Simulation summary

formula, space group, system, functional, remark, "Mo-rich equilibrium activation enthalpy of diffusion via V_Mo, with its most stable site as the zero of energy [eV]", "activation energy for Mo-vacancy-mediated diffusion at equilibrium under Si-rich conditions, referenced to the most stable site [eV]"
Mo3Si, "Pm-3n, no. 223", "Mn dissolved, element-rich limits at μi = μi(pure element) or where a vacancy formation energy reaches zero, other compounds neglected", RPBE on r2SCAN geometries, the same calculation in r2SCAN missed its lab check; this route is in doubt, 4.54, 3.83